Computed values

compound  symmetry  system  method  isotropic elastic dipole in charge state 0 (positive for lattice expansion) [eV]
diamond cubic Si  Fd-3m  Re_i, minimum-energy configuration at every charge state  HSE06  0.1